First-principles data

formula	case	functional	remark	0 K thermochemical threshold energy [eV]
gas-phase dissociative ionization e⁻ + HfCp2H2 → HfCpH2 + Cp⁺ + 2 e⁻	-	PBE0-D3(BJ)//ωB97X-D3(BJ)	not checked against measurements	13.05
the gas-phase dissociative ionization e⁻ + AlMe3(PH3) → AlMe3⁺ + PH3 + 2 e⁻	-	PBE0-D3(BJ)//ωB97X-D3(BJ)	not checked against measurements	9.22
gas-phase dissociative electron attachment e⁻ + Ru(PhEt)(C4H6) → Ru(C4H6)⁻ + PhEt	PhEt: ethylbenzene, ligand: butadiene	B2GP-PLYP-D3(BJ)//ωB97X-D3(BJ)	not checked against measurements	3.21
the gas-phase dissociative ionization e⁻ + IrFCl2 → IrFCl⁺ + Cl + 2 e⁻	-	r²SCAN-D4//ωB97X-D3(BJ)	not checked against measurements	12.74
H⁺ fragment ion production via e⁻ + PHBr2 → PBr2 + H⁺ + 2e⁻ in the gas phase	-	B2GP-PLYP-D3(BJ)//ωB97X-D3(BJ)	not checked against measurements	16.52
the gas-phase dissociative ionization e⁻ + TiF3Cl → TiF3 + Cl⁺ + 2 e⁻	-	B2GP-PLYP-D3(BJ)//ωB97X-D3(BJ)	not checked against measurements	16.95
the gas-phase ion-pair formation e⁻ + GaMe(iBu) → GaMe⁺ + iBu⁻ + e⁻	-	B2GP-PLYP-D3(BJ)//ωB97X-D3(BJ)	not checked against measurements	9.07
the gas-phase dissociative ionization e⁻ + GaH3(PH3) → GaH3⁺ (as loosely held pieces) + PH3 + 2 e⁻	-	CCSD(T)//ωB97X-D3(BJ)	not checked against measurements	10.75
gas-phase ion-pair dissociation e⁻ + BI2 → BI⁺ + I⁻ + e⁻	-	r²SCAN-D4//ωB97X-D3(BJ)	not checked against measurements	8.44
polar dissociation of gaseous ZnCl(OAc) under electron impact (negative ion: ZnCl⁻, positive ion: rearranged OAc⁺)	-	ωB97M-V//ωB97X-D3(BJ)	not checked against measurements	9.88
electron-impact cracking of SiBrI3 gas to SiBrI2⁺ + I + 2e⁻	-	r²SCAN-D4//ωB97X-D3(BJ)	not checked against measurements	10.13
dissociative electron capture by Li(OAc) to form Li + OAc⁻ in the gas phase	-	r²SCAN-D4//ωB97X-D3(BJ)	not checked against measurements	1.91
gas-phase dissociative electron attachment e⁻ + n-C3F7OCF=CF2 → CF3CFCF2OCFCF2⁻ (rearranged) + F	parent molecule: perfluoro(propyl vinyl ether)	r²SCAN-D4//ωB97X-D3(BJ)	not checked against measurements	1.48
gas-phase ion-pair formation e⁻ + MoEtCl → MoCl⁻ + C2H5⁺ + e⁻	-	CCSD(T)//ωB97X-D3(BJ)	not checked against measurements; a ground state's spin is unsure	9.42
the gas-phase ion-pair formation e⁻ + CuCl(N2) → CuCl⁻ + N2⁺ + e⁻	-	B2GP-PLYP-D3(BJ)//ωB97X-D3(BJ)	not checked against measurements	15.41
Cl⁺ fragment ion production via e⁻ + SiHCl2 → SiHCl + Cl⁺ + 2e⁻ in the gas phase	-	PBE0-D3(BJ)//ωB97X-D3(BJ)	not checked against measurements	16.50
the gas-phase dissociative electron attachment e⁻ + BMe2(StBu) → BMe2 + StBu⁻	-	r²SCAN-D4//ωB97X-D3(BJ)	not checked against measurements	2.34
F⁺ fragment ion production via e⁻ + BiF5 → BiF4 + F⁺ + 2e⁻ in the gas phase	-	r²SCAN-D4//ωB97X-D3(BJ)	not checked against measurements	20.05
the gas-phase ion-pair formation e⁻ + InMe(O2CH) → In(O2CH)⁺ + CH3⁻ + e⁻	-	PBE0-D3(BJ)//ωB97X-D3(BJ)	not checked against measurements	9.81
gas-phase dissociative ionization e⁻ + GaH3(OMe2) → GaH2(OMe2)⁺ + H + 2 e⁻	-	CCSD(T)//ωB97X-D3(BJ)	not checked against measurements	9.00
dissociative (e,2e) ionization of gas-phase C2H5 to CH2⁺ and neutral CH3	parent molecule: ethyl radical	ωB97M-V//ωB97X-D3(BJ)	not checked against measurements	14.56
formation of rearranged BCl(PH3)⁻ and neutral Cl by DEA to BCl2(PH3) in the gas phase	-	B2GP-PLYP-D3(BJ)//ωB97X-D3(BJ)	not checked against measurements	1.24
gas-phase dissociative electron attachment e⁻ + ScCl2(NHMe) → ScCl(NHMe) + Cl⁻	-	ωB97M-V//ωB97X-D3(BJ)	not checked against measurements	1.80
dissociative attachment process e + ScCl3 → Cl⁻ + ScCl2 in the gas phase	-	CCSD(T)//ωB97X-D3(BJ)	not checked against measurements	1.93
electron-impact cracking of MoOCl gas to MoO⁺ + Cl + 2e⁻	-	r²SCAN-D4//ωB97X-D3(BJ)	not checked against measurements; a ground state's spin is unsure	12.39
the gas-phase ion-pair formation e⁻ + MoF3Cl3 → MoF2Cl3⁺ + F⁻ + e⁻	-	r²SCAN-D4//ωB97X-D3(BJ)	not checked against measurements	9.22
electron-impact cracking of NbO2Br gas to NbO2⁺ + Br + 2e⁻	-	r²SCAN-D4//ωB97X-D3(BJ)	not checked against measurements	12.01
dissociative electron capture by gaseous NbI4 to give NbI3⁻ and atomic iodine	-	B2GP-PLYP-D3(BJ)//ωB97X-D3(BJ)	not checked against measurements	0.74
gas-phase ion-pair formation e⁻ + Te(tBu)2 → Te(tBu)⁻ + tBu⁺ + e⁻	-	B2GP-PLYP-D3(BJ)//ωB97X-D3(BJ)	not checked against measurements	6.89
gas-phase ion-pair dissociation e⁻ + InF2I → InFI⁺ + F⁻ + e⁻	-	ωB97M-V//ωB97X-D3(BJ)	not checked against measurements	9.11
gas-phase dissociative ionization e⁻ + Ir(C5Me5)(C2H4)2 → Ir(C2H4)2 + C5Me5⁺ + 2 e⁻	-	PBE0-D3(BJ)//ωB97X-D3(BJ)	not checked against measurements	10.53
gas-phase dissociative electron attachment e⁻ + GeCl3(NEtMe) → GeCl3 + NEtMe⁻	-	ωB97M-V//ωB97X-D3(BJ)	not checked against measurements	2.47